Simulation summary

- InGaZnO4 (amorphous), O atom (bonded to 1 In, 2 Ga and 1 Zn; 3.68 Å from the defect) at interstitial H (charge -1; as a hydroxyl; nearest metals Zn at 2.4 Å, Zn at 2.5 Å, Ga at 2.5 Å, Ga at 2.5 Å and In at 2.8 Å): HSE06 on r2SCAN geometries (remark: such values missed their lab check; a learned potential made the glass; metals trap two of the electrons, and in HSE06 such forms are almost never as stable as charge +1; the sign means little, as η is near 1) ¹⁷O QCC (C_Q) -2.76 MHz